amorphous InGaZnO4 of low density (5.53 g/cm³), In atom (bonded to 5 O; 3.45 Å from the defect) at interstitial H (charge -1; as H on metal; nearest metals Ga at 1.5 Å, Ga at 2.5 Å, Zn at 2.8 Å, Ga at 3.3 Å and Ga at 3.4 Å) by LAK on r2SCAN geometries (remark: such values missed their lab check, which had only other elements; a learned potential made the glass; usually not the lowest form at this charge; includes a lasting rearrangement of the glass) => quadrupole coupling C_Q of ¹¹⁵In 221 MHz
In-Ga-Zn oxide (amorphous, 10:1:1 metal atomic ratio), In atom (bonded to 6 O at 2.08 to 2.33 Å), pristine, quenched model 1 by LAK on r2SCAN geometries (remark: such values missed their lab check, which had only other elements; a learned potential made the glass) => quadrupole coupling C_Q of ¹¹⁵In -242 MHz